cubic indium oxide, O_i–Hf_In, charge 0, spin 1/2, on the In site with 6 O at a mean 2.19 Å, about C1 symmetry, nucleus: In with 6 O at 2.12 to 2.27 Å, 2.58 Å from the atom with the most spin
functional: DD-PBE0 on HSE06 geometries
remark: this charge is never the stable one; the isotropic part lacks core polarization
A_iso(¹¹⁵In): -82.1 MHz
axial component of the ¹¹⁵In hyperfine tensor, (A∥ − a_iso)/2: 2.79 MHz

InP (indium phosphide), V_In–N_P, charge -2, spin 1/2, about Cs symmetry, nucleus: In with 4 P at 2.53 to 2.60 Å, 6.37 Å from the atom with the most spin, mean of 2 alike
functional: DD-PBE0 on HSE06 geometries
remark: the isotropic part lacks core polarization
A_iso(¹¹⁵In): 36.7 MHz
axial component of the ¹¹⁵In hyperfine tensor, (A∥ − a_iso)/2: 4.28 MHz